First-principles data

Task: estimate the HSE06 ΔSCF on r2SCAN+rVV10 geometries result for a surface Ga atom (bonded to 3 N, and to C of the adsorbate; 0.1 Å above the adsorbate-free surface's top heavy atom; one of 2 alike) beside reacted AlEt3 (split into C2H5Al (on Ga and N) and 2 × C2H5 (on Ga)) on clean (10-10)-oriented GaN surface (surface coverage 1.01 nm⁻²) (remark: its lab check passed, but had no case like this; its calibration, in a metal, may not carry over; other products may be lower).
Answer: binding energy E_b of the gallium 2p3/2 level with respect to the vacuum level of the surface without adsorbates (calibrated to one measured line) 1121.49 eV

Q: What does HSE06 ΔSCF on r2SCAN+rVV10 geometries give for a surface Ga atom (bonded to 4 O, and to 2 O of the adsorbate; 1.9 Å below the adsorbate-free surface's top heavy atom) beside the adsorbed product of the step OH* + CF3COOH → O2CCF3* + H2O on hydroxylated β-Ga2O3(010) surface with 5.8 terminal and 5.8 bridging OH groups per nm² (surface coverage 0.73 nm⁻²) (remark: its lab check passed, but had no case like this; its calibration, in a metal, may not carry over; the product may have lower forms)?
A: The binding energy E_b of the gallium 2p3/2 level with respect to the vacuum level of the surface without adsorbates (calibrated to one measured line) is 1122.93 eV.

Q: What does HSE06 ΔSCF on r2SCAN+rVV10 geometries give for a Ga atom (in C2H7GaN; bonded to N and C, and to 2 O of the surface) of the adsorbed product of the step O-GaEt2* + NH3 → O-GaEt(NH2)* + C2H6 (earlier: GaEt3 binds at O-H and loses Et as C2H6) on α-cristobalite SiO2(101) surface with 4.9 single silanol groups per nm² (surface coverage 0.61 nm⁻²) (remark: its lab check passed, but had no case like this; its calibration, in a metal, may not carry over; the product may have lower forms)?
A: The binding energy E_b of the gallium 2p3/2 level with respect to the vacuum level of the surface without adsorbates (calibrated to one measured line) is 1123.60 eV.

Task: estimate the RPBE ΔSCF on r2SCAN+rVV10 geometries result for a Ga atom (in C2H5Ga; bonded to C, and to 3 Ta of the surface) of reacted GaEt3 (split into C2H5Ga (on Ta), C2H5 (on Ta), C2H4 (on Ta) and H (on Ta)) on Ta(110) (clean surface) (surface coverage 0.81 nm⁻²) (remark: its lab check passed, but had no case like this; its calibration, in a metal, may not carry over; other products may be lower).
Answer: Ga 2p3/2 core-level binding energy (CLBE, Fermi-level reference, aligned to one measured peak) 1115.93 eV

Task: estimate the PBEsol ΔSCF on r2SCAN+rVV10 geometries result for a Ga atom (bonded to 3 Cl, and to 3 O of the surface) of intact adsorbed GaCl3 on clean α-Al2O3(0001) surface (surface coverage 0.73 nm⁻²) (remark: its lab check passed, but had no case like this; its calibration, in a metal, may not carry over).
Answer: binding energy E_b of the gallium 2p3/2 level with respect to the vacuum level of the surface without adsorbates (calibrated to one measured line) 1123.75 eV